formula	space group	theory	elastic Debye temperature [K]
L10 ZnPd	-	DFT (LDA)	337.0
AlB₂N₃	I4̄m2	DFT-PBEsol	1361
Mo₂AsN	P6̄m2	DFT-r2SCAN	546.6
AlGa₂SbAs₂	I4̄m2	DFT-PBEsol	311.1